First-principles data

[rev-vdW-DF2] CH3CHOH_ads on cobalt (0001): shortest bond from adsorbate C to surface Co = 2.03 Å, shortest bond from adsorbate H to surface Co = 1.84 Å, shortest bond from adsorbate O to surface Co = 2.11 Å, longest C-H bond length within the adsorbate = 1.15 Å, C-C bond length within the adsorbate = 1.52 Å, C-O bond length within the adsorbate = 1.48 Å
[rev-vdW-DF2] adsorbed CH3CH(CH)CH3 on Al/Co-terminated CoAl(110) (remark: some starts fell apart, so it may be short-lived): shortest bond from adsorbate C to surface Co = 1.84 Å, shortest bond from adsorbate C to surface Al = 2.48 Å, shortest bond from adsorbate H to surface Co = 1.55 Å, C-H bond length within the adsorbate = 1.30 Å, longest C-C bond length within the adsorbate = 1.54 Å